We ran scalar-relativistic ωB97M-V on an isolated pair of neutral Cr and W atoms (lowest electronic state found, head-on collision, by centre-of-mass energy) (remark: not checked against measurements; lacks spin-orbit coupling, which matters here) and found that its distance of closest approach at 1 eV is 1.654 Å, its distance of closest approach at 3 eV is 1.557 Å, its distance of closest approach at 10 eV is 1.406 Å, its distance of closest approach at 30 eV is 1.243 Å and its distance of closest approach at 100 eV is 1.034 Å.

When an isolated neutral Se–Se atom pair (b = 0 trajectory on the lowest electronic state found, as a function of relative translational energy) is calculated with scalar-relativistic LDA (remark: not checked against measurements), the distance of closest approach at 1000 eV is 0.607 Å and the distance of closest approach at 3000 eV is 0.4225 Å.

We ran scalar-relativistic CCSD(T) on the Ru–Re pair (neutral atoms, isolated) (b = 0 trajectory on the lowest electronic state found, as a function of relative translational energy) (remark: not checked against measurements; lacks spin-orbit coupling, which matters here; less sure, as one determinant describes the pair poorly) and found that its distance of closest approach at 1 eV is 1.699 Å and its distance of closest approach at 3 eV is 1.650 Å.

We ran scalar-relativistic ωB97M-V on the Cr–Re pair (neutral atoms, isolated) (b = 0 trajectory on the lowest electronic state found, as a function of relative translational energy) (remark: not checked against measurements; lacks spin-orbit coupling, which matters here) and found that its distance of closest approach at 1 eV is 1.769 Å, its distance of closest approach at 3 eV is 1.620 Å, its distance of closest approach at 10 eV is 1.436 Å, its distance of closest approach at 30 eV is 1.256 Å and its distance of closest approach at 100 eV is 1.041 Å.